Calculated properties

According to r2SCAN, the (01-12) surface of CoGa (R-3) has a specific surface energy of 1.7 J/m2.
At the r2SCAN level, Ca₃AgHClF₃ (017) (Imm2, No. 44) (remark: may be polar) shows a specific surface energy of 0.5 J/m2.
At the r2SCAN level, Be₂Ge₃O₈ (001) (Pmn2₁, No. 31) shows a specific surface energy of 1.2 J/m2.
According to r2SCAN, Be₂GeSiN₄ (160) (Pmc2₁, No. 26) has a specific surface energy of 2.0 J/m2.
At the r2SCAN level, CsFeF₆ (011̄2) (R3̄, No. 148) shows a specific surface energy of 0.1 J/m2.
According to r2SCAN, the (2-1-13) surface of LiAuGe2Cl6 (R-3) (remark: perhaps lowered by a distortion) has a specific surface energy of 0.1 J/m2.
According to r2SCAN+rVV10, the (021) surface of ScCuAu (Cmcm) has a specific surface energy of 1.6 J/m2.
According to r2SCAN, SiP (100) (P4₂/m, No. 84) has a specific surface energy of 0.5 J/m2.
According to r2SCAN, Ca₆Pb₂ON (211) (Fm3̄m, No. 225) has a specific surface energy of 1.0 J/m2.
According to r2SCAN+rVV10, YBeSi₂ (131) (Cmcm, No. 63) has a specific surface energy of 0.9 J/m2.
At the r2SCAN level, Pt₂Ga₃ (101̄0) (P3̄m1, No. 164) shows a specific surface energy of 1.1 J/m2.
At the LDA level, the (11-20) surface of ErMg2Hg3 (P-3m1) shows a specific surface energy of 1.0 J/m2.
According to r2SCAN, Sr₂PtIn₂As₃ (101̄3) (P6̄m2, No. 187) has a specific surface energy of 0.8 J/m2.
At the r2SCAN level, TiZnSb₂ (100) (I4̄2d, No. 122) shows a specific surface energy of 0.3 J/m2.
According to r2SCAN, Ba₃Sr₂Ge₂N₆ (112̄) (C2/c, No. 15) has a specific surface energy of 0.8 J/m2.
According to r2SCAN+rVV10, Ge₅AsTe₄ (103) (I4/mmm, No. 139) has a specific surface energy of 0.4 J/m2.
According to r2SCAN, the (100) surface of La2Ga3AlN6 (P1) has a specific surface energy of 1.4 J/m2.
According to r2SCAN, LiLaMg₂ (131) (Cmcm, No. 63) has a specific surface energy of 0.7 J/m2.
At the r2SCAN level, the (230) surface of Cu2ZnBSe3Br (Pmn21) (remark: perhaps lowered by a distortion) shows a specific surface energy of 0.3 J/m2.
According to r2SCAN+rVV10, Rb₂BeSnTe₄ (012) (Fddd, No. 70) has a specific surface energy of 0.2 J/m2.
At the r2SCAN+rVV10 level, CsSb(SO₄)₂ (101̄2) (P3̄, No. 147) shows a specific surface energy of 0.3 J/m2.
According to r2SCAN, GeSiB₇As₇ (010) (Pmm2, No. 25) (remark: may be polar) has a specific surface energy of 1.4 J/m2.
At the r2SCAN level, HfZrAl₆ (118) (I4/mmm, No. 139) shows a specific surface energy of 1.6 J/m2.
According to r2SCAN, the (10-11) surface of BaGeTeO6 (P312) (remark: may be polar) has a specific surface energy of 0.9 J/m2.